First-principles data

We ran PW6B95-D3(BJ)//ωB97X-D3(BJ) on the gas-phase reaction between Ni(acac)2 and SiCl4 that forms Ni(acac)Cl and SiCl3OC(CH3)(CHC(CH3)(O)) (acac: acetylacetonate) (remark: not checked against measurements; a ground state's spin is unsure) and found that its TS enthalpy at 298 K vs. separated reactants (triplet path, step 1 of 2) is 4.9 kJ/mol. We ran PW6B95-D3(BJ)//ωB97X-D3(BJ) on the gas-phase protolysis Ru(CH2CHCH2)2(cod) + HI → Ru(CH2CHCH2)(cod)I + CH3CHCH2 (cod: 1,5-cyclooctadiene) (remark: the same calculation in ωB97M-V missed its lab check on activation energies) and found that its singlet TS enthalpy at 298 K with respect to the isolated reactants (step 1 of 2) is 32.3 kJ/mol.